Computed values

Q: What does HSE06, as a correction to r²SCAN give for the (211) surface of pyrochlore Lu2Ge2O7 in Fd-3m (against: GaAs) (remark: a learned potential puts a cut that couldn't be used 0.41 J/m² lower)?
A: The ionisation potential at the HSE06 level is 7.85 eV and the E_vac − EC (HSE06) is 2.66 eV.

Q: What does r²SCAN+rVV10 give for the rhombohedral ordered PtAs0.5P1.5(10-11) surface in R-3, no. 148?
A: The surface energy σ is 1.71 J/m².